Simulation summary

With r²SCAN, we obtain for GaAlB₂N₄ (No. 8) ((100) plane strained biaxially by -0.8%) a volume of 8 Å³/atom.

Calculations on NbMnGa (No. 107) with r²SCAN (remark: doubtful: it relaxed to a cell whose proportions differ from the given one's by over 8%) yield a lowest optical phonon at the zone centre (negative if imaginary) of 182.8 cm⁻¹.

Calculations on BaPtCd (No. 63) with r²SCAN yield a volume of 29 Å³/atom.

With rSCAN, we obtain for Na₂SnGeCl₆ (No. 146) a mean electron effective mass of 1.10 m_e.